With HSE06, we obtain for La₂ZnTiO₆ (lanthanum zinc titanium oxide) (space group R-3, rhombohedral) an energy of formation of -3.1 eV per atom.
Calculations on Rb₂NaMnO₄ (rubidium sodium manganese oxide) (space group P2₁/m, monoclinic) with PBE yield an energy of formation of -1.7 eV per atom.